non-crystalline GeS2, one H2O molecule by r²SCAN+rVV10 (remark: not checked against measurements; a learned potential made the glass) → solution energy at the lowest site (from the free gas, negative if bound, median over 5 cells) -0.67 eV, solution energy at the lowest site with zero-point energy (from the free gas, negative if bound, median over 5 cells) -0.59 eV
non-crystalline ZrSiO4, one H2 molecule by PBE0-D3(BJ) on r²SCAN+rVV10 geometries (remark: not checked against measurements; a learned potential made the glass) → solution energy at the lowest site (from the free gas, negative if bound, median over 5 cells) -0.15 eV